Within DFT-PBEsol, cubic Na₃Sb (Fm3̄m) (+1.5% biaxial strain in the (001) plane) is found to have a strain energy E_s of 0.564 meV per atom and an average in-plane stress (tensile positive) of 0.238 GPa.